C5H7ClN2NiO4 (No. 33); r2SCAN+rVV10; modulus of the chlorine nuclear quadrupole coupling e²Qq/h 13.4 MHz; highest Cl NQR frequency 6.72 MHz
Y2ScAlS6 (No. 146); DFT (r2SCAN); modulus of the aluminum nuclear quadrupole coupling e²Qq/h 0.247 MHz; highest Al NQR frequency 0.074 MHz
MgCuIn (No. 62); DFT (r2SCAN); modulus of the copper nuclear quadrupole coupling e²Qq/h 4.81 MHz; highest Cu NQR frequency 2.52 MHz; indium electric field gradient (V_zz) 15.1 ×10²¹ V/m²; In-site field-gradient asymmetry parameter 0.78; modulus of the indium nuclear quadrupole coupling e²Qq/h 282 MHz; highest In NQR frequency 44.6 MHz
K2Na3Pb (No. 166); DFT (r2SCAN); modulus of the sodium nuclear quadrupole coupling e²Qq/h 3.38 MHz; highest Na NQR frequency 1.70 MHz; lead electric field gradient (V_zz) 12.3 ×10²¹ V/m²; Pb-site field-gradient asymmetry parameter 0.00
CsKPtF6 (No. 163); DFT (r2SCAN); modulus of the potassium nuclear quadrupole coupling e²Qq/h 3.53 MHz; highest K NQR frequency 1.76 MHz; fluorine electric field gradient (V_zz) 21.2 ×10²¹ V/m²; F-site field-gradient asymmetry parameter 0.03
CsZnVCl6 (No. 5); r2SCAN+U+rVV10; modulus of the zinc nuclear quadrupole coupling e²Qq/h 3.19 MHz; highest Zn NQR frequency 0.953 MHz; vanadium electric field gradient (V_zz) 6.64 ×10²¹ V/m²; V-site field-gradient asymmetry parameter 0.88; modulus of the vanadium nuclear quadrupole coupling e²Qq/h 8.34 MHz; highest V NQR frequency 1.64 MHz
Ca2MgRh4Ga3 (No. 115); DFT (r2SCAN); modulus of the magnesium nuclear quadrupole coupling e²Qq/h 1.76 MHz; highest Mg NQR frequency 0.528 MHz
Sr2Pd2Ga (No. 15); DFT (r2SCAN); modulus of the palladium nuclear quadrupole coupling e²Qq/h 185 MHz; highest Pd NQR frequency 51.0 MHz; gallium electric field gradient (V_zz) -3.07 ×10²¹ V/m²; Ga-site field-gradient asymmetry parameter 0.25; modulus of the gallium nuclear quadrupole coupling e²Qq/h 12.7 MHz; highest Ga NQR frequency 6.42 MHz
BaMg2Ag2 (No. 139); DFT (r2SCAN); modulus of the magnesium nuclear quadrupole coupling e²Qq/h 2.62 MHz; highest Mg NQR frequency 0.786 MHz; silver electric field gradient (V_zz) 7.32 ×10²¹ V/m²; Ag-site field-gradient asymmetry parameter 0.00
KLuZnS3 (No. 63); DFT (r2SCAN); modulus of the lutetium nuclear quadrupole coupling e²Qq/h 999 MHz; highest Lu NQR frequency 212 MHz; zinc electric field gradient (V_zz) -4.29 ×10²¹ V/m²; Zn-site field-gradient asymmetry parameter 0.23; modulus of the zinc nuclear quadrupole coupling e²Qq/h 12.7 MHz; highest Zn NQR frequency 3.76 MHz
BaAu6Al2Sn2 (No. 2); DFT (r2SCAN); modulus of the aluminum nuclear quadrupole coupling e²Qq/h 12.5 MHz; highest Al NQR frequency 3.53 MHz; tin electric field gradient (V_zz) -10.8 ×10²¹ V/m²; Sn-site field-gradient asymmetry parameter 0.60
CaNi4Ge6 (No. 121); DFT (r2SCAN); modulus of the nickel nuclear quadrupole coupling e²Qq/h 5.80 MHz; highest Ni NQR frequency 3.02 MHz